With r2SCAN+SOC, we obtain for a neutral Nb-site vacancy in Nb-Mo-Pt compound NbMo2Pt (P4_2/mmc, tetragonal) (32-atom cell) a density of states within about 0.4 eV of the Fermi level of 1.010 states/eV per atom.